According to r²SCAN+rVV10, Tl2PbNb2O7 [C2/m] has a field gradient Vzz (Tl) of -10.3 ×10²¹ V/m², a field gradient's asymmetry (Tl) of 0.50, a field gradient Vzz (Pb) of 4.40 ×10²¹ V/m², a field gradient's asymmetry (Pb) of 0.12, a field gradient Vzz (Nb) of -7.28 ×10²¹ V/m² and a field gradient's asymmetry (Nb) of 0.20. According to DFT (r2SCAN), ThNiSiH [P3m1, trigonal] has a states at the Fermi level per eV per atom of its element (Th 6d) of 0.53, a states at the Fermi level per eV per atom of its element (Th 5f) of 0.17, a states at the Fermi level per eV per atom of its element (Ni 3d) of 0.51, a states at the Fermi level per eV per atom of its element (Si 3p) of 0.35 and a states at the Fermi level per eV per atom of its element (H 1s) of 0.024. At the r²SCAN+rVV10 level, AgSnAsTe₃ [P2₁/m, monoclinic] shows a density of 6.70 g/cm³. According to DFT (r2SCAN), ruthenium-99 Mössbauer spectra of tantalum ruthenium arsenide (TaRuAs) [P6̄m2, hexagonal] has an isomer shift against Ru metal (Ru) of -0.30 mm/s, a quadrupole coupling (Ru) of 0.08 mm/s, a field gradient Vzz (Ru) of 1.00 ×10²¹ V/m² and a field gradient's asymmetry (Ru) of 0.00. According to r²SCAN+rVV10, Cs2Gd2SeS3 [P3m1] has a mean Bader charge (Cs) of 0.78 e, a mean Bader charge (Gd) of 1.93 e, a mean Bader charge (Se) of -1.31 e and a mean Bader charge (S) of -1.37 e. At the hybrid DFT (HSE06) level, BaCrS2 [P4/nmm] shows a calculated least direct gap of 1.14 eV. At the DFT (r2SCAN) level, magnesium aluminum tantalum nitride (Mg₂AlTaN₄) [Pmn2₁, orthorhombic] shows a bulk over shear modulus of 2.10, a longitudinal sound speed of 6.85 km/s, a transverse sound speed of 3.70 km/s, a mean sound speed of 4.13 km/s, a Debye temperature of 532 K and a minimum lattice thermal conductivity of 1.5 W/(m K). According to DFT (r2SCAN), LaRh2Sn4 [Pnma] has a nearest neighbours (Rh–Sn) of 2.70 Å and a nearest neighbours (La–Sn) of 3.21 Å.